{"compound": "initially bare Si(100), with buckled dimers (p(2×2)), after adding 13.5 F per nm²", "system": "one impact of a neutral 5 eV F atom, incident along the normal, aimed at a point 0.1 Å from the highest Si atom, on a line that passes 1.30 Å from F 0.8 Å above the top and 1.50 Å from F 0.6 Å above the top, slab at 0 K", "method": "RPBE on r2SCAN geometries", "remark": "not checked against measurements; one trajectory, not a mean", "lasting energy change of the relaxed slab holding the F and whatever left it, at rest, relative to the untouched slab and the free projectile [eV]": -3.19}